formula; system; theory; remark; infrared intensity per cell for polarization perpendicular to the surface [km/mol]
hydroxylated α-cristobalite SiO2(101) (single silanols, 4.9 OH/nm²); "band of the rock of CH3 bonded to N (mixed with the bend of NH bonded to Hf and N; the lower in wavenumber of 2 such; one mode per cell) at the reacting site after the step O-HfCl3* + Me2NNH2 → O-HfCl2(NHNMe2)* + HCl (earlier: HfCl4 binds at O-H and loses Cl as HCl), in-plane cell area of 1.6 nm²"; r2SCAN+rVV10; "not checked against measurements; the product may have lower forms"; 0.1